DFT results

| Compound | Space group | Case | Theory | Remark | Zirconium-91 principal hyperfine coupling (smallest in magnitude) [MHz] | ⁹¹Zr hyperfine interaction tensor eigenvalue of second-largest magnitude [MHz] | A(⁹¹Zr) principal value (largest in magnitude) [MHz] |
|---|---|---|---|---|---|---|---|
| monoclinic ZrO2 | P21/c | Ca on Zr's site next to Ta on Zr's site, charge -2, spin 1/2, about C1 symmetry, nucleus: Zr with 7 O at 2.07 to 2.27 Å, 3.46 Å from the atom with the most spin | HSE06 | hardly checked against measurements for such a metal; the isotropic part is numerically unsure by about 3 MHz; the isotropic part lacks core polarization | -4.54 | -4.81 | -6.26 |